Computed values

the gas-phase reaction HfF4(CO) → HfF4 + CO
functional: PBE0-D3(BJ)
remark: not checked against measurements
bond dissociation enthalpy at 298 K: 27.1 kJ/mol
reaction entropy at 298 K and 1 bar: 122 J/(mol K)

shorted capacitor of monoclinic (P21/c) Hf0.5Zr0.5O2 (001) between Si-ended CoSi2(001) electrodes, 8 cation planes thick, ordered alloy, clamped to the polar phase's lattice, twofold axis a along the polar phase's long axis, fluorite-type CoSi2 strained to fit the film, abrupt single-domain model, at the wider of its two interfaces
functional: r2SCAN+rVV10
remark: not checked against measurements; the electrode is strained by up to 5.1%
areal density of contacts from the film's Zr to the electrode's Si: 11.4 per nm²
shortest length of contacts from the film's Zr to the electrode's Si: 3.05 Å
mean length of contacts from the film's Zr to the electrode's Si: 3.19 Å